Calculated properties

Compound & Space group & Case & Functional & Volume per atom [Å³ per atom] \\
\hline
AgY2Cd & P4/mmm & under biaxial strain of -1.2% in the (001) plane & optB86b-vdW & 24 \\
SnSc3 & P6_3/mmc & - & HSE06 hybrid DFT & 23 \\